Calculated properties

[DFT (r2SCAN)] tetragonal Pt7SnSb2 (space group No. 139): hyperbolic window width = 0.00 eV, interband ε2 averaged over 800–2500 nm = 59
[r²SCAN+rVV10] monoclinic SbAsTe3 (space group No. 12), Mössbauer signal from 121Sb nuclei: isomer shift (IS) at the Sb site relative to InSb = -6.15 mm/s, Sb Mössbauer quadrupole coupling constant e²qQ = -1.58 mm/s, zz component of the Sb electric-field-gradient tensor in its principal axis system = 3.61 ×10²¹ V/m², asymmetry parameter of the electric field gradient at Sb = 0.10
[DFT (r2SCAN)] SrAuGe (space group Pmmm): mean atoms-in-molecules (AIM) basin volume for Sr = 19.3 Å^3, mean atoms-in-molecules (AIM) basin volume for Au = 30.5 Å^3, mean atoms-in-molecules (AIM) basin volume for Ge = 25.9 Å^3
[r²SCAN+rVV10] trigonal BaIn6Br8 (space group No. 147): In quadrupolar coupling constant CQ (absolute value) = 112 MHz, highest NQR transition frequency for In = 18.7 MHz
[r²SCAN + SOC] monoclinic K3NaAg2P2 (space group No. 6): energy separation of the spin-split valence bands = 0.00 meV, conduction-band spin splitting = 0.00 meV, SOC-induced spin-splitting parameter α (conduction band) = 0.17 eV Å
[DFT (r2SCAN)] Ba2Au4Ga3Sn (space group P-4m2): maximum ρλ over the transport axes = 39.7 ×10⁻¹⁶ Ω m²
[r²SCAN+U] trigonal Ga4V2O9 (space group No. 165): hole effective mass in the ab plane = 3.9 m₀, mh* along c = 4.8 m₀
[DFT (r2SCAN)] orthorhombic Ca2In3Ga (space group No. 25): CIELAB lightness L* = 85, color coordinate a* = 1, b* = 11, CIELAB chroma C* = 11
[r²SCAN+U+rVV10] tetragonal MoF4 (molybdenum(IV) fluoride) (space group No. 136): calculated minimum direct band gap = 2.35 eV
[DFT (r2SCAN)] PtAsP (space group P21/c): maximum ρλ over the transport axes = 233 ×10⁻¹⁶ Ω m²
[DFT (r2SCAN)] hexagonal Tb5Si3C (space group No. 193): 450 nm reflectance = 43 %, 550 nm reflectance = 48 %, 633 nm reflectance = 42 %, 650 nm reflectance = 42 %
[DFT (r2SCAN)] tetragonal CaHf2Pt2 (space group No. 139): spectral position of the reflectivity minimum = 560 nm, reflectance at the dip = 38 %